Computed values

Compound, System, Method, Remark, Result
pristine Ru(0001), "C atom (in C9H9O3Ru; bonded to 2 H and C, and to Ru of the surface) of the adsorbed product of the step Ru(dmbd)(CO)3 → C9H9O3Ru* + H* (Ru(dmbd)(CO)3 dissociates at a C-H bond of one of the diene's methyls; dmbd = 2,3-dimethylbutadiene), coverage = 0.99/nm2", RPBE ΔSCF on r2SCAN+rVV10 geometries, "its lab check passed, but had no case like this; the product may have lower forms", "core-level C 1s binding energy (from the Fermi level, calibrated to one measured line) 283.59 eV"
"SiO2(101) (α-cristobalite, 4.9 Si–CH3 nm⁻²)", "surface C atom (bonded to 3 H, and to F of the adsorbate; 0.8 Å above the adsorbate-free surface's top heavy atom) beside reacted F2 (split into CH3F (with CH3 from the slab, with no bond to the surface) and F (on Si)), coverage = 0.61/nm2", r2SCAN ΔSCF on r2SCAN+rVV10 geometries, "its lab check passed, but had no case like this; other products may be lower", "core-level C 1s binding energy (from the vacuum level of the adsorbate-free surface, calibrated to one measured line) 291.99 eV"
"Si(100)-(2×1), with one H on each dimer atom", "C atom (in C5H13O2Si; bonded to 3 H and C) of the adsorbed product of the step Si-H* + Si(nPr)(OMe)3 → Si-Si(nPr)(OMe)2* + MeOH, coverage 0.85 per nm²", HSE06 ΔSCF on r2SCAN+rVV10 geometries, "its lab check passed, but had no case like this; the product may have lower forms", "core-level C 1s binding energy (from the vacuum level of the adsorbate-free surface, calibrated to one measured line) 289.62 eV"
NiAl(110) (clean surface), "C atom (in CO; bonded to O, and to Ni of the surface) of reacted CO2 (split into O (on Al and Ni) and CO (on Ni)), coverage = 1.08/nm2", r2SCAN ΔSCF on r2SCAN+rVV10 geometries, "its lab check passed, but had no case like this; other products may be lower", "core-level C 1s binding energy (from the Fermi level, calibrated to one measured line) 286.17 eV"
amorphous Al2O3 bearing 7.2 OH groups per square nanometer, "C atom (bonded to O and Co; one of 2 alike) of intact adsorbed CoCp(CO)2, coverage = 0.90/nm2", r2SCAN ΔSCF on r2SCAN+rVV10 geometries, "its lab check passed, but had no case like this; one small patch, and a learned potential made the glass; the surface is metastable, as it has a lower form", "core-level C 1s binding energy (from the vacuum level of the adsorbate-free surface, calibrated to one measured line) 292.93 eV"
pristine Mo(110), "C atom (bonded to 2 O and C, and to Mo of the surface) of intact adsorbed tBuCOOH, coverage = 0.89/nm2", RPBE ΔSCF on r2SCAN+rVV10 geometries, "its lab check passed, but had no case like this", "core-level C 1s binding energy (from the Fermi level, calibrated to one measured line) 286.41 eV"